{"formula": "C_O-H complex near the a-HfO2/a-In2O3 interface", "case": "6.4 Å into the amorphous In2O3 from interface 1", "xc": "hybrid DFT (HSE06)", "remark": "one site in one model; includes a wider rearrangement of the stack; an unsure charge correction; its depth differs with its charge; not checked against measurements", "binding energy of H relative to interstitial H at 4.9 Å into the amorphous In2O3, positive for bound, E_F at the a-In2O3 VBM [eV]": -0.28, "E_bind (> 0 if bound) relative to interstitial H 4.9 Å into amorphous In2O3, E_F at mid-gap (a-In2O3) [eV]": -0.28, "energy to release H to an interstitial site 4.9 Å into amorphous In2O3, Fermi level at the CBM of amorphous In2O3 [eV]": -0.28}